Calculated properties

CsAcTe2 (R-3m); hybrid DFT (HSE06); calculated band gap 2.51 eV
GaGe2LaRu (Imm2, no. 44); DFT (r2SCAN); volume 20.1 Å³ per atom
PtBe (Pm-3m), (100) surface; DFT (PBE); work function 4.54 eV
BaO6PbTi2 (I4mm, no. 107); DFT (r2SCAN); density 6.83 g/cm³; energy above competing phases 4 meV/atom; cohesive energy 6.08 eV/atom